formula & space group & case & theory & remark & result \\
\hline
Al$_2$NAs & Cm & in the Ga$_2$NAs lattice & WC & - & DOS near E$_F$ (about ±0.4 eV) 0.054 states/eV per atom \\
Sn$_4$Ge$_3$Si$_5$ & Cm & +2% equibiaxial strain in (010) & r2SCAN meta-GGA & - & DOS near E$_F$ (about ±0.4 eV) 0.045 states/eV per atom \\
PdS$_2$ & Pbca & +1.6% equibiaxial strain in (010) & r2SCAN meta-GGA & - & DOS near E$_F$ (about ±0.4 eV) 0.154 states/eV per atom \\
Sn$_3$TiS$_8$ & Pm & -0.8% equibiaxial strain in (001) & PBE+D3(BJ) & doubtful & DOS near E$_F$ (about ±0.4 eV) 0.119 states/eV per atom \\
Cu$_2$Zr$_3$Hf & P2/m & strained +4.5% in shear between [001] and [010] & GGA-PBE & - & DOS near E$_F$ (about ±0.4 eV) 0.695 states/eV per atom; ΔE vs. the undeformed cell 7.468 meV/atom; tangential stress 2.768 GPa \\
Ni$_3$Pt & C2/m & ISPIN = 1 & PW91 & doubtful & DOS near E$_F$ (about ±0.4 eV) 2.009 states/eV per atom \\
Al$_3$Nb$_3$C$_5$ & P6$_3$/mmc & - & r2SCAN meta-GGA & - & DOS near E$_F$ (about ±0.4 eV) 0.289 states/eV per atom \\
MgCu5S3Se3 & P3m1 & - & GGA-PBEsol & - & DOS near E$_F$ (about ±0.4 eV) 0.678 states/eV per atom \\
MoNb$_5$N$_6$ & Amm2 & - & GGA-PBE & - & DOS near E$_F$ (about ±0.4 eV) 0.224 states/eV per atom \\
MoV$_2$TiN$_4$ & P$\bar{3}$m1 & P$\bar{3}$m1 ordering, 9% unlike pairs & TPSS & - & DOS near E$_F$ (about ±0.4 eV) 0.416 states/eV per atom \\
Al$_8$Cu$_3$Pt & C222 & - & RPBE & - & DOS near E$_F$ (about ±0.4 eV) 0.368 states/eV per atom \\
Ru$_2$Cl$_3$Br$_3$ & Pm & +1% equibiaxial strain in (001) & PBE+D3(BJ) & doubtful & DOS near E$_F$ (about ±0.4 eV) 0.605 states/eV per atom \\
V$_3$MoO$_8$ & C2/m & - & GGA-PBEsol & - & DOS near E$_F$ (about ±0.4 eV) 0.598 states/eV per atom; electron spin polarization in an energy window around E$_F$ 37.60 % \\
Ta3Mo2CrN6 & P3m1 & -0.5% biaxial strain in the (0001) plane & GGA-PBEsol & - & DOS near E$_F$ (about ±0.4 eV) 0.426 states/eV per atom; ΔE vs. the undeformed cell 1.326 meV/atom; avg. in-plane stress (+ = tension) -3.753 GPa \\
Ru$_2$TiCrO$_8$ & P2/m & in the WTiRu$_2$O$_8$ lattice & LAK & doubtful & DOS near E$_F$ (about ±0.4 eV) 0.680 states/eV per atom \\
AuCu2Sn3 & P-3m1 & - & PW91 & - & DOS near E$_F$ (about ±0.4 eV) 0.350 states/eV per atom \\
Ta2NbCN2 & Imm2 & +2% biaxial strain in the (001) plane, other dimensions held & GGA-PBE & - & DOS near E$_F$ (about ±0.4 eV) 0.246 states/eV per atom; ΔE vs. the undeformed cell 19.20 meV/atom; avg. in-plane stress (+ = tension) 12.63 GPa \\
MoVNb$_2$Ta$_2$N$_6$ & P$\bar{6}$ & - & GGA-PBE & - & DOS near E$_F$ (about ±0.4 eV) 0.356 states/eV per atom \\
W$_3$NbSe$_8$ & Pmm2 & -3% [100] uniaxial strain & DFT-LDA & - & DOS near E$_F$ (about ±0.4 eV) 0.274 states/eV per atom \\
Mo$_2$NbN$_3$ & P$\bar{6}$m2 & - & GGA-PBE & - & DOS near E$_F$ (about ±0.4 eV) 0.438 states/eV per atom \\
RuNiAl2 & P4mm & +0.5% uniaxial strain along [001] & TPSS & - & DOS near E$_F$ (about ±0.4 eV) 0.452 states/eV per atom; ΔE vs. the undeformed cell 0.239 meV/atom; uniaxial normal stress (compression negative) 1.309 GPa \\
AlB$_5$N$_4$As$_2$ & P3m1 & - & GFN1-xTB (tight binding) & - & DOS near E$_F$ (about ±0.4 eV) 0.368 states/eV per atom \\
Al$_3$B$_5$N$_8$ & P3m1 & - & GGA-PBEsol & - & DOS near E$_F$ (about ±0.4 eV) 0.180 states/eV per atom \\
δ-MoN & P6$_3$mc & +1.6% equibiaxial strain in (0001) & r2SCAN meta-GGA & - & DOS near E$_F$ (about ±0.4 eV) 0.355 states/eV per atom; ΔE vs. the undeformed cell 9.263 meV/atom; avg. in-plane stress (+ = tension) 8.994 GPa \\
NbTaP$_2$ & Pmm2 & Pmm2 ordering, 25% unlike pairs & LAK & - & DOS near E$_F$ (about ±0.4 eV) 0.171 states/eV per atom \\
Hf2SSe2Te & P3m1 & P3m1 order with 40% unlike pairs & PBE+D3(BJ) & - & DOS near E$_F$ (about ±0.4 eV) 0.194 states/eV per atom; energy relative to the P3m1 ordering with 20% unlike pairs 0.077 meV/atom \\
Mo$_3$WTe$_8$ & Pm & - & r2SCAN+rVV10 & - & DOS near E$_F$ (about ±0.4 eV) 0.308 states/eV per atom \\
Pd$_5$Pt$_3$Ge$_8$ & Pm & +1% equibiaxial strain in (100) & GGA-PBEsol & - & DOS near E$_F$ (about ±0.4 eV) 0.322 states/eV per atom \\
AgK$_2$F$_4$ & Cmmm & - & rev-vdW-DF2 & doubtful & DOS near E$_F$ (about ±0.4 eV) 0.443 states/eV per atom \\
NbWMo2S8 & Pmm2 & -3% uniaxial strain along [100] & GFN1-xTB (tight binding) & - & DOS near E$_F$ (about ±0.4 eV) 0.284 states/eV per atom; ΔE vs. the undeformed cell 7.022 meV/atom; uniaxial normal stress (compression negative) -4.714 GPa \\
NiCo$_8$Fe$_2$Mn & Cmm2 & (001) plane strained biaxially by -3.6%, remaining dimensions unchanged & GGA-PBE & - & DOS near E$_F$ (about ±0.4 eV) 1.284 states/eV per atom; electron spin polarization in an energy window around E$_F$ -23.15 %; largest local magnetic moment (spin contribution) 2.222 μB; avg. in-plane stress (+ = tension) -16.72 GPa \\
MoNb$_3$Se$_8$ & Pmm2 & (010) plane strained biaxially by +3%, remaining dimensions unchanged & GGA-PBE & doubtful: the k-mesh, or the interpolation on it, may be too coarse & DOS near E$_F$ (about ±0.4 eV) 0.630 states/eV per atom \\